Compound	Symmetry	System	Method	Remark	ΔE_sub [eV]
La2MgGeO6	R-3	Ir incorporated on the Mg sublattice, on 1 of 4 sublattice sites	SOGGA	-	7.8
europium orthotantalate	C2/c	F incorporated on the O sublattice (3-fold site), on 1 of 16 sublattice sites	DFT-HSE06	-	-0.7
Cu8Rh	I4/mmm	Pt incorporated on the Cu sublattice (next to 10 Cu and 2 Rh), on 1 of 24 sublattice sites	DFT-HSE06	-	-0.4
ZrAuInTe3	P-1	Hg incorporated on the In sublattice, on 1 of 6 sublattice sites	DFT-HSE06	doubtful: it includes the strain energy of another functional's geometry	0.3
GaInBAs3	Imm2	P incorporated on the As sublattice (next to 2 B), on 1 of 15 sublattice sites	SevenNet-l3i5 (machine-learned potential)	-	-0.2
Sc3GeN	Cmcm	Bi substituting for Sc (14-fold site), 1 in 18	MACE-MPA-0 (machine-learned potential)	-	2.7
NiPt3Ti4Ge4	R3m	Co incorporated on the Ni sublattice, on 1 of 4 sublattice sites	r2SCAN+rVV10	-	0.6
PtBa6Sb2	P31m	Ge incorporated on the Sb sublattice, on 1 of 6 sublattice sites	DFT (LDA)	doubtful: it includes the strain energy of another functional's geometry	1.1
PtCuTe4	P2/m	Co substituting for Cu, 1 in 8	r2SCAN+rVV10	-	-0.4
Pd5Au2Cu	Pbam	Li substituting for Pd (site 3 of 3), 1 in 20	r2SCAN+rVV10	-	-0.9
tetragonal silver indium diselenide	-	Ga incorporated on the In sublattice, on 1 of 10 sublattice sites	DFT-PBEsol	-	-0.1
BiAl2Pd9	P4/mmm	Ni incorporated on the Pd sublattice (site 1 of 4), on 1 of 36 sublattice sites	PET-OMat-S (machine-learned potential)	-	0.6
NiAl7	Fm-3m	Cu substituting for Ni, 1 in 4	rVV10	-	0.6
HgBeS2	R3m	Ga incorporated on the Hg sublattice, on 1 of 13 sublattice sites	DFT-HSE06	doubtful: it includes the strain energy of another functional's geometry	-0.1
ZnMg5	Pmmm	Cd incorporated on the Zn sublattice, on 1 of 12 sublattice sites	DFT-r2SCAN	-	0.0
AgPdSc	I4mm	Co incorporated on the Pd sublattice, on 1 of 9 sublattice sites	MACE-MPA-0 (machine-learned potential)	-	1.8
ZnC	P-3m1	Si incorporated on the C sublattice, on 1 of 18 sublattice sites	r2SCAN+D3(BJ)	-	3.2
famatinite-type Cu3AsSe4	-	S incorporated on the Se sublattice, on 1 of 16 sublattice sites	DFT-HSE06	-	-0.1
americium antimonide	R-3m	Cd incorporated on the Sb sublattice, on 1 of 14 sublattice sites	DFT-r2SCAN	doubtful: it includes the strain energy of another functional's geometry	1.9
Ga7P3As3Sb	R3m	Al substituting for Ga (site 5 of 7), 1 in 21	r2SCAN+D3(BJ)-ATM+SOC	doubtful: it includes the strain energy of another functional's geometry	-0.4
vanadium	Im-3m	Co at a substitutional site, on 1 of 32 sublattice sites	BEEF-vdW	doubtful: it includes the strain energy of another functional's geometry	-0.6
SnCu2MgSe4	P-42m	S incorporated on the Se sublattice, on 1 of 16 sublattice sites	optPBE-vdW	doubtful: it includes the strain energy of another functional's geometry	-0.4
TaMoS3Te	Pm	N substituting for S (site 1 of 6), 1 in 12	optB88-vdW	-	1.7
Y4O	Pm-3m	Cl incorporated on the O sublattice, on 1 of 8 sublattice sites	vdW-DF	doubtful: it includes the strain energy of another functional's geometry	2.9
NiAl3	Pmmm	Ga substituting for Al (next to 10 Al and 2 Ni), 1 in 24	DFT-r2SCAN	-	0.1
Nb2ZrHfS8	C2/m	P incorporated on the S sublattice (site 1 of 4), on 1 of 16 sublattice sites	rVV10	doubtful	1.5
Ni2Y5Te	Fmmm	Se incorporated on the Te sublattice, on 1 of 4 sublattice sites	DFT-r2SCAN	-	-0.3
Hf3Co4Ge2Si2	C2/m	V substituting for Hf (6-fold site), 1 in 9	DFT-HSE06	-	1.7
ZrHf2S4Se2	P3m1	As incorporated on the Se sublattice (next to 3 Hf), on 1 of 8 sublattice sites	PET-OMat-S (machine-learned potential)	doubtful: it includes the strain energy of another functional's geometry	2.2
InSc4Se6	P2_1/m	Pb incorporated on the In sublattice, on 1 of 4 sublattice sites	BEEF-vdW	doubtful: it includes the strain energy of another functional's geometry	0.1
Sn4ZrHf2Au4	Fmm2	Zn incorporated on the Sn sublattice (site 1 of 2), on 1 of 12 sublattice sites	DFT-HSE06	doubtful: it includes the strain energy of another functional's geometry	1.7
PtMn3Nb2	R-3m	Au incorporated on the Pt sublattice, on 1 of 4 sublattice sites	DFT (LDA)	doubtful: it includes the strain energy of another functional's geometry	1.4